Calculated properties

a-InGaZnO4 at a low density of 4.75 g/cm³, O atom (neighbours Ga at 1.80 Å (which has 4 O), Zn at 1.91 Å (4 O), In at 2.10 Å (5 O)), quenched sample no. 2, free of defects, convolved with a 1 eV broadening function, energies calibrated on the observed peak of ZnO | r²SCAN with half a core hole (remark: not checked against measurements; a learned potential made the glass) | O K-edge XANES peak height (absolute cross section, peak 1 of 2) 1.04 Mb | σ_peak (O K-edge, 2nd of 2 peaks) 0.54 Mb